First-principles data

crystal & case & functional & remark & shift of the lowest majority-spin component of the split CBM relative to the undoped CBM [eV] & spectral weight (lowest level of the split CB edge, majority spin) [%] & ΔE on doping (2nd-lowest sublevel of the split CB edge, majority spin) [eV] & spectral weight of level 2 (second-lowest in energy) of the split conduction band edge, majority spin [%] \\
\hline
MgZnO$_{2}$ in space group Pmc2₁ doped to 2.6×10²¹ cm⁻³ with W on the Zn sublattice (12.5% of sites) & ordered alloy, charge-neutral dopants repeated periodically, cell at the pristine-host r2SCAN lattice, dopant site symmetry m (Cs), spin-orbit omitted & HSE06 on r²SCAN geometries & not checked against measurements; the host is distorted throughout the cell; another form is close in energy, and other methods may prefer it; the conduction band edge is ill-defined & -2.192 & 30 & 1.423 & 48 \\